{"compound": "amorphous MoO3, OH coverage 4.1 nm⁻² (native MoOx model)", "system": "reaction [C2H3O2]* + HfCl4 → Cl* + [C2H3O2]HfCl3* at a full inhibitor layer of acetic acid (bound by AcOH + OH* → C2H3O2* + H2O; 4.1 per nm²), less one molecule per cell,, cell footprint 1.46 nm²", "method": "optB88-vdW//r2SCAN+rVV10", "remark": "not checked against measurements; a structure isn't fully relaxed; one patch of a glass that a learned potential made; other bonds change too; the reference layer relaxed to a lower form", "reaction energy from the separated reactants to the adsorbed products [eV]": -1.31}
{"compound": "CF3C(O)2CHC(CF3)O adsorbed on the Rh (111) facet", "method": "optB88-vdW//rev-vdW-DF2", "remark": "the same calculation in rev-vdW-DF2 missed its lab check", "ΔE_form (ref. H2O(g), CH4(g), HF(g), H2(g)) [eV]": 8.93}
{"compound": "bare copper(111)", "system": "inhibitor layer of octylphosphonic acid (bound by OctPO3H2 → PC8H18O3* + ½ H2), 1.48 nm² supercell, coverage of 0.7 molecules/nm²", "method": "r2SCAN+rVV10", "electron work function [eV]": 4.33}
{"compound": "the gas-phase dissociative ionization e⁻ + SiMe2(NH2) → SiMe2⁺ + NH2 + 2 e⁻", "method": "B2GP-PLYP-D3(BJ)//ωB97X-D3(BJ)", "remark": "not checked against measurements", "thermochemical onset at 0 K [eV]": 11.11}
{"compound": "wurtzite Al0.83Sc0.17N with Gd on 2.08% of the cation sites", "system": "stress-free, one quasi-random Al39Sc8GdN48 cell, single domain", "method": "LDA", "remark": "the same calculation in r2SCAN+rVV10 missed its lab check", "d33 [pm/V]": 13.1, "d31 [pm/V]": -5.1, "d15 [pm/V]": -3.5, "d33,f (clamped film, along c) [pm/V]": 8.01}
{"compound": "β-Ga2O3", "space_group": "C2/m", "system": "antimony atom occupying a gallium lattice site, oct. Ga site, uncharged, defect conc. 1E20/cm³, direction-averaged", "method": "r2SCAN + T-matrix and Boltzmann transport", "remark": "this method missed its lab check", "κL (300 K, boundary MFP 20 nm) [W/(m K)]": 5.18, "κL (300 K, boundary MFP 100 nm) [W/(m K)]": 7.75, "κL (300 K, boundary MFP 1000 nm) [W/(m K)]": 11.0}
{"compound": "trigonal W2C", "space_group": "P-31m", "system": "vacancy-assisted copper migration, on the W sublattice, in a pair with one W vacancy", "method": "r2SCAN", "QB(Cu, TS) from Bader charge analysis [e]": 0.18, "magnetic moment of Cu at the transition state [μ_B]": 0.0, "relaxation volume at the saddle point [Å^3]": -5.9, "minimum Cu-C distance at the transition state [Å]": 2.12, "minimum Cu-W distance at the transition state [Å]": 2.64}
{"compound": "monoclinic HfZrO4", "space_group": "Pc", "system": "tantalum atom occupying a hafnium lattice site, polar orthorhombic phase, Hf and Zr in alternate (001) planes, charge +1, atom: Zr with 7 O at 2.08 to 2.26 Å, 3.7 Å from the defect", "method": "HSE06 ΔSCF on r2SCAN geometries", "remark": "such values missed their lab check, which had only other elements", "Zr 3d core-level shift (CLS) referenced to the ideal bulk crystal [eV]": 0.23}
{"compound": "one Cl atom replacing one O atom in a-InGaZnO4", "system": "at the oxygen site bound to gallium at 1.89 and 1.89 Å and to indium at 2.20 Å before defect formation", "method": "HISS", "remark": "a learned potential made the glass; not checked against measurements; one site in one model", "energy of the oxygen vacancy filling reaction with half a molecule of Cl2 (defect charge 0 unfilled and +1 filled, Fermi level at the conduction band minimum, negative if favoured) [eV]": -1.61, "energy of the oxygen vacancy filling reaction with half a molecule of Cl2 (defect charge +2 unfilled and +1 filled, Fermi level at the conduction band minimum, negative if favoured) [eV]": -1.52}
{"compound": "isolated neutral Cu–Nb atom pair", "system": "lowest state found, referenced to the free atoms", "method": "scalar-relativistic ωB97M-V", "remark": "not checked against measurements", "V(r = 1.3 Å) [eV]": 27.83, "V(r = 1.4 Å) [eV]": 17.22, "V(r = 1.5 Å) [eV]": 10.56, "V(r = 1.6 Å) [eV]": 6.317, "V(r = 1.8 Å) [eV]": 1.754, "V(r = 2 Å) [eV]": -0.346}
{"compound": "solid Cu(C8H5F3NO)2 (C8H5F3NO has SMILES [O-]C(=Cc1ccccn1)C(F)(F)F)", "system": "molecular crystal, space group P-1, 2 formula units per primitive cell", "method": "rev-vdW-DF2", "remark": "this method missed its lab check on differences between like compounds; melting and decomposition are ignored; this method overstates metal-organics' vapor pressures, on average over tenfold; this functional's sublimation energies depend on the pseudopotentials", "vapour pressure at 25 °C expressed as log₁₀(p/Pa)": -5.8, "vapour pressure at 125 °C expressed as log₁₀(p/Pa)": 0.3, "vapour pressure at 175 °C expressed as log₁₀(p/Pa)": 2.3, "vapour pressure at 225 °C expressed as log₁₀(p/Pa)": 3.8, "sublimation temperature at 1 Torr vapor pressure [K]": 444}
{"compound": "Ga-doped 4H-SiC (P6₃mc, 3.0×10²¹ cm⁻³, 6.25% of C sites substituted)", "system": "neutral dopant in a periodic supercell, hexagonal site with 4 Si neighbors, undoped r2SCAN lattice parameters, 3m site symmetry, without SOC", "method": "HSE06 on r2SCAN geometries", "remark": "not checked against measurements; another form is close in energy, and other methods may prefer it; the valence band edge is ill-defined", "calculated mean energy of the second-lowest minority-spin Ga p level in the gap (above the valence band edge) [eV]": 0.970, "calculated bottom of the second-lowest minority-spin Ga p level in the gap (above the valence band edge) [eV]": 0.830, "calculated top of the second-lowest minority-spin Ga p level in the gap (above the valence band edge) [eV]": 1.15, "filling of the second-lowest minority-spin Ga p level in the gap [%]": 100, "share on Ga of the second-lowest minority-spin Ga p level in the gap [%]": 36}
{"compound": "polar orthorhombic (Pca21) ZrO2", "system": "(001) film at +3% biaxial strain, uniform polarization reversal with the polar and spacer layers swapping roles", "method": "PBEsol", "remark": "not checked against measurements", "ferroelectric switching barrier [meV per formula unit]": 9.1, "Ps = ΔP/2 along the c axis [μC/cm²]": 41.4}
{"compound": "amorphous HfO2 network", "system": "reaction Hf-O + HBr → Hf-Br + H-O of one molecule with one Hf-O bond, one typical site with d(Hf–O) = 2.21 Å, CN(attacked Hf) = 6 O, CN(leaving O) = 4 Hf, ∠Hf–O–Hf = 92°, 97° and 121° to this bond", "method": "r2SCAN+rVV10", "remark": "a learned potential made the glass; other bonds change too; the molecule falls apart with no barrier; includes a lasting rearrangement of the glass", "ΔE_ZPE for the reaction (starting from the free gas and the empty glass) [eV]": 0.19}
{"compound": "a-InGaZnO (In:Ga:Zn = 3:1:2)", "system": "O atom (bonded to 1 In, 1 Ga and 1 Zn at 1.81 to 2.17 Å) (the lower in coupling of 2 such), defect-free quenched configuration #7", "method": "HSE06 on r2SCAN geometries", "remark": "such values missed their lab check; a learned potential made the glass", "¹⁷O quadrupole coupling constant (C_Q) [MHz]": 4.57}
{"compound": "gas-phase dissociative electron attachment e⁻ + Ge(OEt) → Ge⁻ + OEt", "method": "r2SCAN-D4//ωB97X-D3(BJ)", "remark": "not checked against measurements; a structure keeps a stray imaginary mode", "thermochemical onset at 0 K [eV]": 2.15}